formula & symmetry & theory & splitting of the top two valence bands [eV] \\
\hline
C$_{13}$H$_{10}$F$_3$N$_3$O$_2$ & P-1 & r2SCAN+rVV10 & 0.11 \\